* hexagonal lanthanum oxide in P-3m1, La-site Zr, spin magnetic moments of 0 and 1 μB in charge states +1 and 0, respectively, metastable in charge state +1: r²SCAN (remark: from an extrapolated curve; such barriers missed their lab check, and real ones can be far lower) classical barrier to electron trapping by the defect in charge state +1, from configuration-coordinate curves 0.10 eV, electron capture barrier from Marcus theory (initial charge state +1) 0.12 eV
* InGaZnO4 with an amorphous structure, In atom (neighbours O at 2.06, 2.09, 2.13, 2.18 and 2.27 Å; nearest metal Ga at 2.95 Å; 5.28 Å from the defect) at an O vacancy holding one H (charge 0; as H on metal; the missing O was bonded to 2 In and 1 Zn; nearest metals In at 1.9 Å, In at 2.2 Å, Zn at 2.4 Å, Ga at 3.4 Å and Ga at 3.6 Å): r²SCAN (remark: not checked against measurements; a learned potential made the glass; it may ionize in a larger cell; this method's Ga and In couplings were 30 to 70% too small in two measured radicals; the isotropic part lacks core polarization; this form is never the stable one in HSE06) ¹¹⁵In Fermi contact hyperfine coupling 103 MHz, smallest-magnitude principal value of the ¹¹⁵In hyperfine tensor 102 MHz, ¹¹⁵In hyperfine coupling tensor principal component (intermediate in magnitude) 102 MHz, ¹¹⁵In A-tensor principal value (largest by absolute value) 106 MHz
* one Ni atom on free-standing graphene with a single C vacancy, at 6% biaxial tension: r2SCAN+rVV10 (remark: not checked against measurements; the saddle is unconfirmed; assumes that the spin changes freely; leaving the opening costs more) energy barrier for passing through the monolayer from the landing site 0.51 eV
* dissociation of adsorbed C2H4 into adsorbed CH2CH and H on CH3C-precovered Rh(111) (6.0 CH3C per nm²), supercell area of 1.01 nm²: RPBE//rev-vdW-DF2 (remark: the reactant is unbound in this method, so this means little) Ea from the adsorbed reactant 0.77 eV